Calculated properties

Within LAK, Pb$_3$Sn$_2$Si$_3$ (#38) (ε$_{biax}$ = +1.5% in the (001) plane) (remark: doubtful: the k-mesh, or the interpolation on it, may be too coarse) is found to have an electronic density of states near the Fermi level (within about 0.2 eV) of 0.113 states/eV per atom.
PtSnMoSe6 (P3m1) was studied in rev-vdW-DF2, where its electronic density of states near the Fermi level (within about 0.2 eV) equals 0.248 states/eV per atom.